At the r²SCAN on r²SCAN+rVV10 geometries level, a C atom (bonded to H, N and 2 C; one of 2 alike) of intact adsorbed SiH3(NiPr2) on bare monoclinic ZrO2(-111) (coverage 0.75 per nm²) shows an atoms-in-molecules (AIM) charge on C in the ground state of 0.40 e, a Bader atomic charge q(C) in the core-hole final state, hole charge counted of -0.75 e and a Bader electrons gained by the adsorbate upon core-hole creation (overestimates the charge transfer) of 0.15.